Computed values

formula; space group; system; method; remark; result
beta-silicon nitride; -; magnesium-on-silicon substitution paired with a titanium-on-silicon substitution, charge -2, atom: Ti with 4 N at 1.77 to 1.92 Å, part of the defect; r2SCAN ΔSCF; such values missed their lab check, which had only other elements; "Ti 2p binding energy minus that of titanium substituting for silicon in charge state 0 -1.41 eV; initial-state term of ΔEB(Ti 2p) (reference: Ti on the Si site, defect charge 0) -1.55 eV; final-state relaxation contribution to the Ti 2p BE shift (reference: Ti on the Si sublattice at charge 0) 0.14 eV"
monoclinic ZrO2; P21/c; Ti on Zr's site next to interstitial O, charge -2, atom: Ti with 7 O at 1.86 to 2.62 Å, part of the defect; PBEsol ΔSCF on r2SCAN geometries; such values missed their lab check, which had only other elements; Ti 2p binding energy minus that of titanium substituting for zirconium in charge state 0 -0.53 eV
TiN(001)/a-Al2O3/TiN(001) stack with 5.2 extra O atoms per nm²; -; "Ti atom (bonded to 6 N at 1.77 to 2.41 Å; bonded to the added N; in the electrode's outer plane) at N on O's site (1.9 Å into the amorphous Al2O3 from the electrode's outer plane) in a stack"; PBEsol ΔSCF on r2SCAN geometries; "atoms' shifts narrowly missed their lab check; one small model of the interface; the stack has a lower, rebuilt form"; "Ti 2p BE shift vs. the same atom without the defect -0.51 eV; initial-state contribution to the Ti 2p core-level shift relative to the same atom without the defect -1.03 eV; ΔEB^final(Ti 2p), screening term only, vs. the same atom without the defect 0.52 eV"
HZO; Pc; fluorine-on-oxygen substitution paired with a titanium-on-hafnium substitution, polar orthorhombic phase, Hf and Zr in alternate (001) planes, charge +1, on the O site with 2 Hf at 2.04 to 2.13 Å and 1 Zr at 2.17 Å, atom: Ti with 6 O at 1.87 to 2.25 Å and 1 F at 2.34 Å, part of the defect; HSE06 ΔSCF on r2SCAN geometries; such values missed their lab check, which had only other elements; Ti 2p binding energy minus that of titanium substituting for hafnium in charge state 0 0.16 eV
bixbyite indium oxide; -; carbon-on-oxygen substitution paired with a titanium-on-indium substitution, charge +1, on the In site with 6 O at 2.13 to 2.23 Å, atom: Ti with 1 C at 1.94 Å and 5 O at 2.00 to 2.10 Å, part of the defect; PBEsol ΔSCF on r2SCAN geometries; "such values missed their lab check, which had only other elements; less sure, as charge may have moved towards the hole"; Ti 2p binding energy minus that of titanium substituting for indium in charge state +1 -1.47 eV